Pt2Ni (I4/mmm), (001) surface, 11.0 Å film by r²SCAN → work function 5.51 eV
rhombohedral F<sub>6</sub>PdSr (R-3m, No. 166) by PBEsol → bulk modulus 59 GPa
corundum-type O<sub>3</sub>V<sub>2</sub> (R-3c, No. 167) by TM (remark: doubtful: it includes the strain energy of another functional's geometry) → formation energy -2.39 eV per atom; vs experimental value: formation enthalpy -290 kcal/mol (298 K)
monoclinic AlGa<sub>4</sub>In<sub>3</sub>Sb<sub>8</sub> (Cm, No. 8) by HSE06 → calculated widest gap near the Fermi level 0.299 eV, calculated gap between filled and empty levels 0.299 eV
orthorhombic Ag<sub>6</sub>AlCu<sub>5</sub> (Amm2, No. 38), neutral vacancy on the copper sublattice (VCu) (next to 4 Ag, 2 Al and 6 Cu), 36-atom supercell, referenced to the pure elements by PET-MAD-S 1.6 (machine-learned potential) → formation energy 0.78 eV
orthorhombic La<sub>4</sub>NiPd<sub>2</sub>Pt (Pmm2, No. 25) by HSE06 → calculated band gap 0.00 eV
orthorhombic La<sub>2</sub>N<sub>4</sub>W (Fddd, No. 70) by HSE06 → formation energy -1.24 eV per atom
tetragonal Al<sub>2</sub>Co (P4/mmm, No. 123) by BEEF-vdW → density of states within about 0.4 eV of the Fermi level 0.465 states/eV per atom
hexagonal Cu<sub>3</sub>Pt (P6<sub>3</sub>/mmc, No. 194), gallium-on-platinum substitution (GaPt), doped with 25% gallium by OFR2 → density of states within about 0.4 eV of the Fermi level 0.354 states/eV per atom
CoPtCu4 (P-3m1), (10-10) surface, 6.7 Å film by optPBE-vdW (remark: doubtful: it includes the strain energy of another functional's geometry) → surface energy 1.69 J/m²
tetragonal Pt<sub>8</sub>W (I4/mmm, No. 139) by PBEsol → bulk modulus 295 GPa
triclinic CoPtSe<sub>4</sub> (P1, No. 1) by r²SCAN (remark: doubtful: it includes the strain energy of another functional's geometry) → formation energy -0.37 eV per atom
rhombohedral As<sub>2</sub>Au<sub>3</sub>KNa<sub>2</sub> (R-3m, No. 166), strontium-on-sodium substitution (SrNa), 1 of 8 replaced by r²SCAN → lattice constant a 5.842 Å, lattice constant c 19.64 Å, mean distance from the doped site to its 14 nearest neighbours 3.448 Å, change in volume per atom 0.656 %
tetragonal Ru<sub>3</sub>V<sub>2</sub> (I4/mmm, No. 139), neutral vacancy on the ruthenium sublattice (v<sub>Ru</sub>) (4-fold site), 25-site supercell, μ_V at the V-rich limit by r²SCAN → formation energy 1.10 eV
monoclinic Al<sub>3</sub>AsInP<sub>3</sub> (Cm, No. 8), neutral antisite phosphorus on the aluminum sublattice (PAl) (site 3 of 3), supercell of 48 atoms by PBEsol+D3(BJ) → calculated widest gap near the Fermi level 0.720 eV, calculated gap between filled and empty levels 0.226 eV
cubic AsPdRu(110) (F-43m, No. 216), 6.1 Å thick by r²SCAN → work function 4.84 eV
hexagonal Cu<sub>6</sub>PtZn (P-6m2, No. 187), silver-on-copper substitution (AgCu) (site 1 of 2), 1 of 18 replaced by HSE06 → density of states within about 0.4 eV of the Fermi level 0.263 states/eV per atom
cubic F<sub>6</sub>FeLa(001) (Fm-3m, No. 225), 8.5 Å thick by r²SCAN → surface energy 0.48 J/m²
Pt<sub>3</sub>S<sub>4</sub>SeTe, iodine-on-sulfur substitution (IS) (site 1 of 2) in a sheet, 1 of 16 replaced by MS0 (remark: doubtful: it includes the strain energy of another functional's geometry) → substitution energy 0.98 eV
Zn3Se2Te (F222) by r²SCAN → bulk modulus 60 GPa
orthorhombic I<sub>3</sub>Tl(001) (Pnma, No. 62), 9.6 Å thick by WC → electron affinity 4.17 eV
monoclinic BiP<sub>11</sub>Rh<sub>18</sub> (C2, No. 5) by r2SCAN-L → density of states within about 0.4 eV of the Fermi level 0.421 states/eV per atom
monoclinic SSb<sub>4</sub>Te<sub>5</sub> (Cm, No. 8), two-dimensional structure, 3-layer stack by HLE17 → calculated band gap 0.30 eV
MgS2 (Pa-3) by SevenNet-0 (machine-learned potential) → formation energy -0.90 eV per atom